DFT results

Cl on O's site in amorphous InGaZnO4 of low density (5.53 g/cm³), mean over sites | HSE06 (relaxed in HSE06) (remark: a learned potential made the glass; not checked against measurements; a lower hop is often missed; one hop doesn't show how mobile it is; the sites that gave a value needn't be typical) | minimum migration barrier for a single Cl hop in the +1 charge state 0.96 eV
zirconium silicate (space group I4_1/amd), complex of a F-on-O substitution and the Zr vacancy (F_O–V_Zr), charge -1, atom: O with 1 O at 1.49 Å and 1 Si at 1.70 Å, 1.9 Å from the defect | r2SCAN ΔSCF (remark: such values missed their lab check) | initial-state O 1s binding-energy shift with respect to the pristine crystal 1.83 eV
β-Si3N4(0001) surface terminated with 6.0 NH2 and 6.0 NH per nm², band of the symmetric N-H stretch of weakly hydrogen-bonded NH2 bonded to Hf and Si (one mode per cell) at the reacting site before the step N-Hf(NH2)(NMe2)2* + NH3 → N-Hf(NH2)2(NMe2)* + HNMe2 (earlier: Hf(NMe2)4 binds at N-H and loses NMe2 as HNMe2, then NH3 replaces the grafted group's NMe2 with NH2, releasing HNMe2), 1.5 nm² supercell | r2SCAN+rVV10 (remark: such values missed their lab check in r2SCAN+rVV10; rough for a hydrogen-bonded group) | anharmonic frequency (Morse estimate) 3297 cm-1
α-cristobalite SiO2(101) with 4.9 single silanols per nm², surface O atom (bonded to Si, and to Sb of the adsorbate; 0.4 Å below the adsorbate-free surface's top heavy atom) beside the adsorbed product of the step O-Sb(OEt)2* + H → O-Sb(OEt)(OCHMe)* + H2 (earlier: Sb(OEt)3 binds at O-H and loses OEt as EtOH), coverage 0.61 per nm² | r2SCAN on r2SCAN+rVV10 geometries (remark: the product may have lower forms) | ground-state partial charge on O from Bader analysis -1.47 e
hydroxylated (0001) surface of hexagonal La2O3 with 10.0 OH groups per nm², reaction OH* + tBuOH → OtBu* + H2O (surface group's replacement), surface cell area 1.20 nm² | r2SCAN+rVV10 (remark: not checked against measurements; the product isn't quite the equation's) | E_rxn (separated products vs. separated reactants) 0.00 eV | energy of reaction from isolated reactants to adsorbed products, before any product desorbs -0.70 eV | ΔE_des of the gaseous product 0.71 eV
TiTaN2 (space group I4_1/amd), Mn diffusing by the vacancy mechanism, ordered alloy, substitutional on the N site, paired with a N vacancy | RPBE on r2SCAN geometries (remark: the same calculation in r2SCAN missed its lab check; a lower path may be missing) | activation energy of diffusion at a fixed vacancy concentration 1.47 eV
reactant complex of the gas-phase protolysis Sc(Me-amd)Cp2 + N2H4 → Sc(Me-amd)(NH2NH)Cp + CpH, singlet; Me-amd: N,N'-dimethylacetamidinate | ωB97X-D3(BJ) | r(Sc–C) of the scissile bond 2.51 Å | Sc-C Mayer bond order (bond broken by the reaction) 1.61 | r(H–N) of the scissile bond 1.01 Å | H-N Mayer bond order (bond broken by the reaction) 0.94 | r(Sc–N) for the bond made in the reaction 2.42 Å | Sc–N Mayer BO (bond made in the reaction) 0.38
reaction MoO2(acac)2* → MoO(acac)2* + O* on Mo(110) precovered with 9.1 NH per nm², 1.75 nm² cell, acac: acetylacetonate | optB88-vdW//rev-vdW-DF2 (remark: the same calculation in rev-vdW-DF2 missed its lab check on clean surfaces' barriers; the layer has a lower arrangement that the search missed; the barrier may be too high, as the path starts above the reactants' lowest state; the layer rearranges into a higher form than its reference, and a lower one may exist; any barrier to entering the layer is left out) | apparent activation barrier, referenced to the gas-phase reactant -2.41 eV
breakdown of Hf(NH3)Br3 already adsorbed on Hf/N-terminated HfN(100) into HfBr3* and NH3* | harmonic transition-state theory on optB88-vdW//rev-vdW-DF2 (remark: the same calculation in rev-vdW-DF2 missed its lab check on barriers; a lower minimum than the products' lies just after the saddle) | log10 of the backward rate constant in site⁻¹ s⁻¹ at 300 °C and unit coverages 7.2
amorphous In2O3, In atom (bonded to 6 O; 3.82 Å from the defect) at interstitial H (charge +1; as a hydroxyl; nearest metals In at 2.7 Å, In at 2.7 Å, In at 2.7 Å, In at 3.2 Å and In at 3.8 Å) | HSE06 on r2SCAN geometries (remark: such values missed their lab check, which had only other elements; a learned potential made the glass; the structure isn't a minimum in HSE06) | ¹¹⁵In quadrupolar coupling constant C_Q -161 MHz
InGaAs2, struck As lattice atom, zinc blende with CuAu ordering, recoil atom bonded to 2 Ga and 2 In, 144-atom cell, T = 0 K, recoil about 3° off [-1-1-1], 2° away from the closest nearest-neighbour bond direction, passing 0.1 Å from the In atom 2.6 Å ahead, one MD trajectory, recoil energy 11.9 eV | r2SCAN (remark: not checked against measurements) | E_stored (relaxed defect configuration) 4.80 eV
quartz-type germania, S-on-O substitution (S_O), q = +1, S = 1/2, approximately C1 symmetry | r2SCAN on HSE06 geometries (remark: a lower, rearranged state exists) | sum of Ge atomic spin populations -0.01 electrons | sum of O atomic spin populations 0.23 electrons | sum of S atomic spin populations 0.78 electrons